Q: What does r2SCAN+U give for LiNiFeCl<sub>6</sub> (lithium nickel iron chloride) (space group Pnn2)?
A: The density ρ is 3.08 g/cc and the formation energy ΔE<sub>cp</sub> relative to the most competing phases is 49 meV/atom.

Q: What does r²SCAN give for NaInSn2 (space group P212121)?
A: The density ρ is 5.18 g/cc, the formation energy ΔE<sub>cp</sub> relative to the most competing phases is 12 meV/atom and the cohesive energy per atom is 2.70 eV atom⁻¹.